First-principles data

Compound & Symmetry & Case & Theory & Aluminum-27 nuclear quadrupole coupling eQV_zz/h [MHz] & Voronoi atomic spin population ρ [electrons] \\
\hline
α-Al2O3 & R-3c & Zr on Al's site, charge -1, spin 1, about C3 symmetry, nucleus: Al with 6 O at 1.82 to 2.01 Å, 3.45 Å from the atom with the most spin, mean of 3 alike & r²SCAN on HSE06 geometries & -7.81 & 0.004 \\